Computed values

Calculations on the gas-phase reaction SiF4(py) → SiF4 + pyridine (py: pyridine) with PBE0-D3(BJ) yield a length of the Si-N bond to the dissociating ligand before dissociation of 2.096 Å, a total WMBO to the leaving ligand of 0.37, a reciprocal of the compliance constant of the bond that breaks of 59 N/m, a Σq_Bader over the atoms of the leaving ligand, reactant state of 0.09 e and an electronic dissociation energy with fragments kept at their geometries in the reactant of 145 kJ mol⁻¹.
Calculations on the gas-phase reaction SiH3(NH2) → SiH3 + NH2 with PBE0-D3(BJ) yield a length of the Si-N bond to the dissociating ligand before dissociation of 1.721 Å, a total WMBO to the leaving ligand of 0.92, a reciprocal of the compliance constant of the bond that breaks of 386 N/m, a Σq_Bader over the atoms of the leaving ligand, reactant state of -0.78 e and an electronic dissociation energy with fragments kept at their geometries in the reactant of 435 kJ mol⁻¹.
Calculations on the gas-phase reaction SiF3(NHEt) → SiF3 + NHEt with PBE0-D3(BJ) yield a length of the Si-N bond to the dissociating ligand before dissociation of 1.669 Å, a total WMBO to the leaving ligand of 0.91, a reciprocal of the compliance constant of the bond that breaks of 524 N/m, a Σq_Bader over the atoms of the leaving ligand, reactant state of -0.74 e and an electronic dissociation energy with fragments kept at their geometries in the reactant of 475 kJ mol⁻¹.
With PBE0-D3(BJ), we obtain for the gas-phase reaction SiH3(NEtMe) → SiH3 + NEtMe a length of the Si-N bond to the dissociating ligand before dissociation of 1.716 Å, a total WMBO to the leaving ligand of 0.89, a reciprocal of the compliance constant of the bond that breaks of 422 N/m, a Σq_Bader over the atoms of the leaving ligand, reactant state of -0.77 e and an electronic dissociation energy with fragments kept at their geometries in the reactant of 380 kJ mol⁻¹.
With PBE0-D3(BJ), we obtain for the gas-phase reaction Si(NCO)(NMe2)3 → Si(NMe2)3 + NCO a length of the Si-N bond to the dissociating ligand before dissociation of 1.735 Å, a total WMBO to the leaving ligand of 0.71, a reciprocal of the compliance constant of the bond that breaks of 329 N/m, a Σq_Bader over the atoms of the leaving ligand, reactant state of -0.85 e and an electronic dissociation energy with fragments kept at their geometries in the reactant of 537 kJ mol⁻¹.
With PBE0-D3(BJ), we obtain for the gas-phase reaction SiH2(NMe3) → SiH2 + NMe3 a length of the Si-N bond to the dissociating ligand before dissociation of 2.022 Å, a total WMBO to the leaving ligand of 0.55, a reciprocal of the compliance constant of the bond that breaks of 125 N/m, a Σq_Bader over the atoms of the leaving ligand, reactant state of 0.02 e and an electronic dissociation energy with fragments kept at their geometries in the reactant of 166 kJ mol⁻¹.
Calculations on the gas-phase reaction SiCl3(NHtBu) → SiCl3 + NHtBu with PBE0-D3(BJ) yield a length of the Si-N bond to the dissociating ligand before dissociation of 1.680 Å, a total WMBO to the leaving ligand of 0.92, a reciprocal of the compliance constant of the bond that breaks of 483 N/m, a Σq_Bader over the atoms of the leaving ligand, reactant state of -0.73 e and an electronic dissociation energy with fragments kept at their geometries in the reactant of 438 kJ mol⁻¹.
Calculations on the gas-phase reaction Si(NMe2)3(NEtMe) → Si(NMe2)3 + NEtMe with PBE0-D3(BJ) yield a length of the Si-N bond to the dissociating ligand before dissociation of 1.720 Å, a total WMBO to the leaving ligand of 0.81, a reciprocal of the compliance constant of the bond that breaks of 414 N/m, a Σq_Bader over the atoms of the leaving ligand, reactant state of -0.79 e and an electronic dissociation energy with fragments kept at their geometries in the reactant of 421 kJ mol⁻¹.
Calculations on the gas-phase reaction SiCp(NMe2)3 → SiCp(NMe2)2 + NMe2 with PBE0-D3(BJ) yield a length of the Si-N bond to the dissociating ligand before dissociation of 1.726 Å, a total WMBO to the leaving ligand of 0.81, a reciprocal of the compliance constant of the bond that breaks of 379 N/m, a Σq_Bader over the atoms of the leaving ligand, reactant state of -0.79 e and an electronic dissociation energy with fragments kept at their geometries in the reactant of 397 kJ mol⁻¹.
With PBE0-D3(BJ), we obtain for the gas-phase reaction SiMe3(NHiPr) → SiMe3 + NHiPr a length of the Si-N bond to the dissociating ligand before dissociation of 1.724 Å, a total WMBO to the leaving ligand of 0.87, a reciprocal of the compliance constant of the bond that breaks of 396 N/m, a Σq_Bader over the atoms of the leaving ligand, reactant state of -0.79 e and an electronic dissociation energy with fragments kept at their geometries in the reactant of 427 kJ mol⁻¹.
Calculations on the gas-phase reaction SiH2(NHMe2) → SiH2 + HNMe2 with PBE0-D3(BJ) yield a length of the Si-N bond to the dissociating ligand before dissociation of 2.006 Å, a total WMBO to the leaving ligand of 0.56, a reciprocal of the compliance constant of the bond that breaks of 133 N/m, a Σq_Bader over the atoms of the leaving ligand, reactant state of 0.02 e and an electronic dissociation energy with fragments kept at their geometries in the reactant of 168 kJ mol⁻¹.
Calculations on the gas-phase reaction SiF3(NHtBu) → SiF3 + NHtBu with PBE0-D3(BJ) yield a length of the Si-N bond to the dissociating ligand before dissociation of 1.670 Å, a total WMBO to the leaving ligand of 0.92, a reciprocal of the compliance constant of the bond that breaks of 521 N/m, a Σq_Bader over the atoms of the leaving ligand, reactant state of -0.73 e and an electronic dissociation energy with fragments kept at their geometries in the reactant of 475 kJ mol⁻¹.